Compound, Space group, Method, Logarithmic derivative of the magnetic moment with respect to volume, Bulk modulus −V(∂P/∂V) [GPa]
Ba₇Ga₁₀, No. 166, DFT-r2SCAN, -0.41, 33.4
double perovskite Eu₂MgIrO₆, -, DFT-r2SCAN, 0.15, 162
Cr₅Se₆S₂, No. 164, DFT-r2SCAN, 0.43, 54.4
ScZr2Cu, I4/mmm, DFT-r2SCAN, 3.43, 91.4
FeCoRhIr, No. 47, DFT-r2SCAN, 0.65, 230
tetragonal Cs₂AgF₄, -, DFT-r2SCAN, 0.05, 36.1
Cr₃RhN, No. 221, DFT-r2SCAN, 1.27, 163
La₄AgIn, No. 11, DFT-r2SCAN, 4.42, 39.7